CaCuP (calcium copper phosphide) (P63/mmc) by MACE-MPA-0 (machine-learned potential) → lowest optical phonon at the zone centre (negative if imaginary) 94.76 cm⁻¹
Ba2Cu3AgO4 (barium copper silver oxide) (C2/m), at 1.5 GPa by HSE06 hybrid DFT → calculated band gap 2.89 eV
K2AgI2Br (Immm) by HSE06 hybrid DFT → calculated band gap 3.38 eV
AuGa2AlSb4 (gold gallium aluminum antimonide) (C2/m) by r2SCAN meta-GGA → density of states within about 0.2 eV of the Fermi level 0.477 states/eV per atom